{"formula": "near-interface As_In in a HfO2/InAs(001) stack with an In-terminated InAs surface", "case": "6.7 Å into the InAs from interface 2, the lower cation-terminated (001) face of InAs against HfO2, at a site bonded to 4 As", "xc": "TASK", "remark": "one site in one model; shallow levels aren't counted", "stable charge state at the VBM of InAs [e]": 2, "equilibrium charge state with EF at the conduction band edge of InAs [e]": 0.00}
{"formula": "cubic (B1) Zn0.67Mg0.33O with 8.33% Na on the cation sublattice and 4.17% compensating vacancies on the O sublattice", "case": "fully relaxed, single Zn28Mg16Na4O46 SQS", "xc": "r2SCAN+rVV10", "remark": "not checked against measurements", "a-axis lattice constant [Å]": 4.259}